Ba-substituted m-phase ZrO₂ (P21/c) with a Ba cation fraction of 3.12% and a compensating O-vacancy fraction of 1.56%, clamped to the polar phase's (001) plane at +3% biaxial strain, in its own lowest orientation, one quasi-random Zr31BaO63 cell; r²SCAN+rVV10; Ba effective coordination number: 5.8; mean bond length at Ba sites: 2.549 Å; Zr effective coordination number: 6.5; mean bond length at Zr sites: 2.142 Å; O effective coordination number: 3.3; mean bond length at O sites: 2.146 Å